DFT results

Q: What does DFT-r2SCAN give for AlSr₃As₃ [Cmce]?
A: The r2SCAN electronic dielectric constant is 7.70.

Q: What does DFT-r2SCAN give for RbYS2 [R-3m]?
A: The r2SCAN electronic dielectric constant is 4.41.

Q: What does DFT-r2SCAN give for Sb(BF4)F4 [P21/c]?
A: The r2SCAN electronic dielectric constant is 2.04.

Q: What does DFT-r2SCAN give for Ba₅OS₄ [I4]?
A: The r2SCAN electronic dielectric constant is 4.33.

Q: What does DFT-r2SCAN give for chalcopyrite CdSiAs₂?
A: The r2SCAN electronic dielectric constant is 11.28.
In the lab, it shows an electronic permittivity of 11.6 (in the basal plane).

Q: What does DFT-r2SCAN give for SnPbBe₂P₄ [I4̄]?
A: The r2SCAN electronic dielectric constant is 11.86.

Task: estimate the DFT-r2SCAN result for AlGaP₂ [R3m].
Answer: r2SCAN electronic dielectric constant 8.32

Task: estimate the DFT-r2SCAN result for InF3 [C2/m].
Answer: r2SCAN electronic dielectric constant 2.16